Calculated properties

At the PBEsol on HSE06 geometries level, Mg on Zr's site next to Nb on Zr's site in monoclinic ZrO2 in P21/c (charge -2, spin 1/2, about C1 symmetry, nucleus: Zr with 7 O at 2.06 to 2.28 Å, 3.44 Å from the atom with the most spin) (remark: hardly checked against measurements for such a metal; the isotropic part lacks core polarization) shows a Zr-91 spin-dipolar hyperfine constant A_dip (A∥ = A_iso + 2A_dip) of 0.69 MHz.